DFT results

Within r2SCAN, Ca3Pt5Ga6 [Pmmn] is found to have a mean Bader basin volume (Ca) of 12.8 Å³, a mean Bader basin volume (Pt) of 25.2 Å³ and a mean Bader basin volume (Ga) of 15.0 Å³.
Within r2SCAN, intermetallic ScPd2 [C2/m] is found to have a mean Bader basin volume (Sc) of 10.2 Å³ and a mean Bader basin volume (Pd) of 19.5 Å³.
LaIn2S4 [Cmcm] was studied in r2SCAN, where its mean Bader basin volume (La) equals 21.3 Å³, its mean Bader basin volume (In) equals 16.8 Å³ and its mean Bader basin volume (S) equals 27.0 Å³.
Within r2SCAN, NbO4Si [I41/amd] is found to have a mean Bader basin volume (Nb) of 10.0 Å³, a mean Bader basin volume (Si) of 2.8 Å³ and a mean Bader basin volume (O) of 12.8 Å³.
Within r2SCAN, the palladium bismuth sulfide Pd8Bi2S [Immm] is found to have a mean Bader basin volume (Pd) of 17.0 Å³, a mean Bader basin volume (Bi) of 19.4 Å³ and a mean Bader basin volume (S) of 13.7 Å³.
Zr3Pd3Bi4 [I-43d] was studied in r2SCAN, where its mean Bader basin volume (Zr) equals 16.4 Å³, its mean Bader basin volume (Pd) equals 21.4 Å³ and its mean Bader basin volume (Bi) equals 27.3 Å³.
Within r2SCAN+U, Al6B4Cu2O17 [Cm] is found to have a mean Bader basin volume (Cu) of 10.1 Å³, a mean Bader basin volume (Al) of 3.3 Å³, a mean Bader basin volume (B) of 1.7 Å³ and a mean Bader basin volume (O) of 14.8 Å³.
intermetallic Mn2Co2Al7 [C2/m] was studied in r2SCAN, where its mean Bader basin volume (Mn) equals 21.1 Å³, its mean Bader basin volume (Co) equals 20.3 Å³ and its mean Bader basin volume (Al) equals 9.6 Å³.
Within r2SCAN, the calcium palladium platinum arsenide Ca2Pd3PtAs4 [P-4m2] is found to have a mean Bader basin volume (Ca) of 14.1 Å³, a mean Bader basin volume (Pd) of 19.9 Å³, a mean Bader basin volume (Pt) of 22.8 Å³ and a mean Bader basin volume (As) of 20.2 Å³.
Within r2SCAN+rVV10, rock-salt HRb [Fm-3m] is found to have a mean Bader basin volume (Rb) of 31.8 Å³ and a mean Bader basin volume (H) of 20.8 Å³.
C13H10FNO [P21] was studied in r2SCAN+rVV10, where its mean Bader basin volume (C) equals 10.3 Å³, its mean Bader basin volume (H) equals 5.9 Å³, its mean Bader basin volume (O) equals 17.4 Å³, its mean Bader basin volume (N) equals 13.4 Å³ and its mean Bader basin volume (F) equals 15.0 Å³.
Within r2SCAN, Sr2Mg6IrPt [Fm-3m] is found to have a mean Bader basin volume (Sr) of 24.4 Å³, a mean Bader basin volume (Mg) of 11.4 Å³, a mean Bader basin volume (Ir) of 74.4 Å³ and a mean Bader basin volume (Pt) of 70.2 Å³.
Within r2SCAN+rVV10, C17H15IO2S [P-1] is found to have a mean Bader basin volume (C) of 10.1 Å³, a mean Bader basin volume (H) of 6.7 Å³, a mean Bader basin volume (O) of 16.5 Å³, a mean Bader basin volume (S) of 15.8 Å³ and a mean Bader basin volume (I) of 42.6 Å³.
Within r2SCAN, intermetallic ZrTi12Sn3 [Pmmm] is found to have a mean Bader basin volume (Zr) of 22.4 Å³, a mean Bader basin volume (Ti) of 15.3 Å³ and a mean Bader basin volume (Sn) of 29.1 Å³.
Within r2SCAN, CrMn6SnN2 [P4/mmm] is found to have a mean Bader basin volume (Cr) of 12.6 Å³, a mean Bader basin volume (Mn) of 12.6 Å³, a mean Bader basin volume (Sn) of 23.0 Å³ and a mean Bader basin volume (N) of 10.1 Å³.
C8N4S3 [P21/c] was studied in r2SCAN+rVV10, where its mean Bader basin volume (C) equals 9.3 Å³, its mean Bader basin volume (N) equals 20.3 Å³ and its mean Bader basin volume (S) equals 24.8 Å³.
intermetallic Ni4RhAl5 [P4/mmm] was studied in r2SCAN, where its mean Bader basin volume (Ni) equals 17.7 Å³, its mean Bader basin volume (Rh) equals 21.4 Å³ and its mean Bader basin volume (Al) equals 5.7 Å³.
intermetallic NiAuBi4 [C2/c] was studied in r2SCAN+rVV10, where its mean Bader basin volume (Ni) equals 14.3 Å³, its mean Bader basin volume (Au) equals 25.8 Å³ and its mean Bader basin volume (Bi) equals 27.9 Å³.
AcC2NaO6 [Pmc21] was studied in r2SCAN, where its mean Bader basin volume (Na) equals 8.6 Å³, its mean Bader basin volume (Ac) equals 20.4 Å³, its mean Bader basin volume (C) equals 3.4 Å³ and its mean Bader basin volume (O) equals 15.2 Å³.
Y2Ni7 [R-3m] was studied in r2SCAN, where its mean Bader basin volume (Y) equals 14.2 Å³ and its mean Bader basin volume (Ni) equals 13.7 Å³.
Within r2SCAN, Al2CoIr2ZnZr3 [Amm2] is found to have a mean Bader basin volume (Zr) of 13.5 Å³, a mean Bader basin volume (Co) of 22.2 Å³, a mean Bader basin volume (Ir) of 26.9 Å³, a mean Bader basin volume (Zn) of 15.1 Å³ and a mean Bader basin volume (Al) of 9.2 Å³.
Within r2SCAN, the europium iridium hydride Eu3Ir2H12 [P-3m1] is found to have a mean Bader basin volume (Eu) of 19.8 Å³, a mean Bader basin volume (Ir) of 19.3 Å³ and a mean Bader basin volume (H) of 7.7 Å³.
Within r2SCAN, KCO2N6 [P-1] is found to have a mean Bader basin volume (K) of 20.4 Å³, a mean Bader basin volume (C) of 6.9 Å³, a mean Bader basin volume (O) of 15.9 Å³ and a mean Bader basin volume (N) of 11.6 Å³.
Within r2SCAN, intermetallic MoPt4Cu [C2/m] is found to have a mean Bader basin volume (Mo) of 12.3 Å³, a mean Bader basin volume (Pt) of 16.4 Å³ and a mean Bader basin volume (Cu) of 10.4 Å³.
Within r2SCAN, intermetallic La4CrGa12 [Im-3m] is found to have a mean Bader basin volume (La) of 22.1 Å³, a mean Bader basin volume (Cr) of 17.0 Å³ and a mean Bader basin volume (Ga) of 21.1 Å³.
Within r2SCAN+rVV10, C8H8ClNO6 [P-1] is found to have a mean Bader basin volume (C) of 9.6 Å³, a mean Bader basin volume (H) of 4.5 Å³, a mean Bader basin volume (O) of 16.6 Å³, a mean Bader basin volume (N) of 13.2 Å³ and a mean Bader basin volume (Cl) of 5.4 Å³.
Within r2SCAN, intermetallic RbAu3Tl4 [P4/mmm] is found to have a mean Bader basin volume (Rb) of 27.3 Å³, a mean Bader basin volume (Au) of 29.4 Å³ and a mean Bader basin volume (Tl) of 28.1 Å³.
Within r2SCAN, intermetallic Sc8CoAg2 [Cm] is found to have a mean Bader basin volume (Sc) of 17.1 Å³, a mean Bader basin volume (Co) of 31.0 Å³ and a mean Bader basin volume (Ag) of 36.2 Å³.
Within r2SCAN+rVV10, Ag2GePbSe4 [I222] is found to have a mean Bader basin volume (Ag) of 21.4 Å³, a mean Bader basin volume (Pb) of 26.0 Å³, a mean Bader basin volume (Ge) of 14.9 Å³ and a mean Bader basin volume (Se) of 28.7 Å³.
CdCl2Cs2O6V2 [Cm] was studied in r2SCAN, where its mean Bader basin volume (Cs) equals 36.1 Å³, its mean Bader basin volume (Cd) equals 16.0 Å³, its mean Bader basin volume (V) equals 7.8 Å³, its mean Bader basin volume (O) equals 18.0 Å³ and its mean Bader basin volume (Cl) equals 31.9 Å³.
CPS2Sc4 [P2/m] was studied in r2SCAN, where its mean Bader basin volume (Sc) equals 10.2 Å³, its mean Bader basin volume (C) equals 19.4 Å³, its mean Bader basin volume (P) equals 25.0 Å³ and its mean Bader basin volume (S) equals 24.7 Å³.
the palladium telluride Pd2Te3 [R-3m] was studied in r2SCAN+rVV10, where its mean Bader basin volume (Pd) equals 18.4 Å³ and its mean Bader basin volume (Te) equals 26.2 Å³.